Computed values

formula  symmetry  system  functional  remark  result
interstitial Al in densified vitreous SiO₂  -  q = +3, midgap Fermi level, mean over the most stable site in each supercell  r²SCAN  not checked against measurements; the glass is a bond-switching model  E_sol vs. bulk Al 3.11 eV; solution energy (atomic Al reference) -0.48 eV
an extra Sr atom in organosilicate glass (SiCOH) with one methyl group to each Si  -  charge 0, mean over cells' lowest sites  HSE06 on r2SCAN geometries  not checked against measurements; the glass is a bond-switching model  solution energy (atomic Sr reference) -1.29 eV
IrO₂  P4₂/mnm, #136  bound H–vacancy pair, with the vacancy on the O site,, H neighboring 3 Ir and 1 O, vacancy creation included, reference states: H₂(g) for added H, elemental oxygen for removed O  PBEsol on rescaled r2SCAN geometries  not checked against measurements  E_sol (no ZPE) 2.80 eV; impurity solution energy after r2SCAN zero-point correction 2.84 eV
amorphous W₂N with one added Nb atom  -  largest interstitial voids as initial sites, relaxed, arithmetic mean over sites  RPBE on r2SCAN geometries  not checked against measurements; a learned potential made the glass; the glass settled further at some sites  E_sol vs. bulk Nb -0.36 eV
carbon-doped oxide (SiCOH) with one CH3 per Si (amorphous Si₂₂C₂₂O₃₃H₆₆ model)  -  one Xe atom, most stable site in a single supercell, center 2.01 Å from the nearest unperturbed host atom, shortest guest–host distance d(Xe–H) = 2.94 Å  PBE0-D3(BJ) on r2SCAN+rVV10 geometries  not checked against measurements; the glass is a bond-switching model  solution energy E_sol (gas-phase reference, negative = bound) -0.15 eV
PSG with a 1:8 P:Si atomic ratio (modeled as Si₃₂P₄O₇₄)  -  one HF molecule, most stable site in a single supercell, center 2.23 Å from the nearest unperturbed host atom, shortest guest–host distance d(H–O) = 1.48 Å  PBE0-D3(BJ) on r2SCAN+rVV10 geometries  not checked against measurements; the glass is a bond-switching model  solution energy E_sol (gas-phase reference, negative = bound) -0.61 eV
hydrogenated amorphous carbon (a-C:H) with 36% H (modelled as C96H54)  -  one triplet O2 molecule, at one cell's lowest site, centred 2.33 Å from the nearest atom of the undisturbed glass, closest contact O to H 2.41 Å  PBE0-D3(BJ) on r2SCAN+rVV10 geometries  not checked against measurements; the glass is a bond-switching model; the search can miss sites where the gas takes an electron or reacts  solution energy E_sol (gas-phase reference, negative = bound) -0.07 eV
WSi₂  I4/mmm, #139  interstitial cobalt atom  RPBE on r2SCAN geometries  not checked against measurements; may not be converged with the cell's size; the lone guest isn't fully relaxed  impurity formation energy of Co with μ_Co = E_bulk(Co) 1.93 eV
HfN  Fm-3m, #225  sodium substitutional on hafnium  RPBE on r2SCAN geometries  not checked against measurements  E_sol(Na), μ_Na = E_bulk(Na), μ_Hf = E_bulk(Hf) 1.22 eV
interstitial Mo solute atom in hydrogen-containing amorphous silicon nitride (SiN:H, 20% H)  -  q = +4, midgap Fermi level, mean over the most stable site in each supercell  r²SCAN  not checked against measurements; the glass is a bond-switching model; charge or spin leaves the guest in some cells  E_sol vs. bulk Mo 8.53 eV; solution energy (atomic Mo reference) 2.91 eV
one excess Al atom in amorphous carbon hydrogenated to 36 at.% H  -  q = +1, midgap Fermi level, mean over the most stable site in each supercell  r2SCAN+rVV10 on r2SCAN geometries  not checked against measurements; the glass is a bond-switching model; the glass settled further in some cells; charge or spin leaves the guest in some cells  E_sol vs. bulk Al 1.95 eV; solution energy (atomic Al reference) -1.79 eV
an extra Mo atom in amorphous AlN  -  charge +4, Fermi level at mid-gap, mean over cells' lowest sites  PBEsol on r2SCAN geometries  not checked against measurements; a learned potential made the glass  E_sol vs. bulk Mo 4.91 eV; solution energy (atomic Mo reference) -2.20 eV